Computed values

| compound | symmetry | system | method | average isomer shift relative to CaSnO<sub>3</sub> or SnO<sub>2</sub> [mm/s] |
|---|---|---|---|---|
| intermetallic La<sub>2</sub>IrCu<sub>3</sub>Sn<sub>4</sub> | No. 115 | 119Sn Mössbauer resonance | DFT-r2SCAN | 1.78 |
| intermetallic La<sub>2</sub>Ni<sub>4</sub>CuSn<sub>3</sub> | No. 115 | 119Sn Mössbauer resonance | DFT-r2SCAN | 1.71 |
| Ca5InSn4 | P4/mmm | 119Sn Mössbauer spectrum | DFT-r2SCAN | 2.18 |
| intermetallic CaAgSn | No. 44 | 119Sn Mössbauer resonance | DFT-r2SCAN | 1.87 |
| intermetallic Sc<sub>2</sub>MnSn<sub>2</sub> | No. 12 | 119Sn Mössbauer resonance | DFT-r2SCAN | 1.79 |
| intermetallic Ni<sub>3</sub>GaSn<sub>5</sub> | No. 12 | 119Sn Mössbauer resonance | DFT-r2SCAN | 2.27 |
| intermetallic In<sub>16</sub>Sn<sub>12</sub>Bi | No. 8 | 119Sn Mössbauer resonance | DFT-r2SCAN | 2.58 |
| intermetallic PdPt<sub>2</sub>Sn<sub>4</sub> | No. 12 | 119Sn Mössbauer resonance | DFT-r2SCAN | 2.05 |
| intermetallic YSn<sub>3</sub> | No. 38 | 119Sn Mössbauer resonance | DFT-r2SCAN | 2.40 |
| strontium tin silicide Sr<sub>6</sub>SnSi<sub>2</sub> | No. 71 | 119Sn Mössbauer resonance | DFT-r2SCAN | 1.98 |
| LuSn2 | Cmcm | 119Sn Mössbauer spectrum | DFT-r2SCAN | 2.15 |
| intermetallic Zr<sub>2</sub>Ti<sub>3</sub>Sn<sub>4</sub> | No. 14 | 119Sn Mössbauer resonance | DFT-r2SCAN | 1.73 |
| intermetallic PrMn<sub>6</sub>Sn<sub>6</sub> | No. 71 | 119Sn Mössbauer resonance | DFT-r2SCAN | 1.95 |
| SrSn4 | Imma | 119Sn Mössbauer spectrum | DFT-r2SCAN | 2.55 |
| scandium tantalum tin carbide Sc<sub>2</sub>Ta<sub>4</sub>Sn<sub>3</sub>C<sub>3</sub> | No. 15 | 119Sn Mössbauer resonance | DFT-r2SCAN | 1.98 |
| ScRuSn2 | I4/mmm | 119Sn Mössbauer spectrum | DFT-r2SCAN | 2.11 |
| intermetallic Ni<sub>12</sub>InSn<sub>3</sub> | No. 123 | 119Sn Mössbauer resonance | DFT-r2SCAN | 1.41 |
| Sn7SBr12 | R-3 | 119Sn Mössbauer spectrum | r2SCAN+rVV10 | 4.14 |
| intermetallic Ba<sub>2</sub>Mg<sub>3</sub>ZnSn<sub>4</sub> | No. 115 | 119Sn Mössbauer resonance | DFT-r2SCAN | 2.03 |
| gold tin phosphide AuSn<sub>3</sub>P | No. 11 | 119Sn Mössbauer resonance | r2SCAN+rVV10 | 2.53 |
| intermetallic Rh<sub>2</sub>CuSn<sub>4</sub> | No. 166 | 119Sn Mössbauer resonance | DFT-r2SCAN | 1.89 |
| intermetallic La<sub>2</sub>Pt<sub>4</sub>CuSn<sub>3</sub> | No. 115 | 119Sn Mössbauer resonance | DFT-r2SCAN | 1.57 |
| intermetallic Ba<sub>2</sub>Mg<sub>5</sub>Sn<sub>3</sub> | No. 72 | 119Sn Mössbauer resonance | DFT-r2SCAN | 1.94 |
| Ba2PdPt4Sn3 | P-4m2 | 119Sn Mössbauer spectrum | DFT-r2SCAN | 1.80 |